With PET-MAD-S 1.6 (machine-learned potential), we obtain for chalcopyrite CuInS$_{2}$ (-1.5% biaxial strain in the (001) plane) an average lattice thermal conductivity at 300 K of 6.727 W m-1 K-1, a lattice thermal conductivity perpendicular to the c axis at 300 K of 6.338 W m-1 K-1, a c-axis lattice thermal conductivity at 300 K of 7.503 W m-1 K-1 and a directionally averaged lattice thermal conductivity at 300 K without isotope scattering of 6.746 W m-1 K-1. Experiment gives unstrained CuInS2 (chalcopyrite, I-42d) a thermal conductivity of 0.037 W/(cm K).